At the DFT (r2SCAN) level, hexagonal Ta4Nb3 (P6/mmm) shows a crystal density of 12.90 g/cm3, an average nearest-neighbor distance of 2.713 Å, a lattice parameter a of 5.213 Å, a c-axis lattice parameter of 5.485 Å and a Nb–neighbour distance averaged over the 4 closest atoms of 2.607 Å.